HSE06 hybrid DFT predicts that CuAl2-type NiTa₂ has a formation energy of -0.22 eV per atom.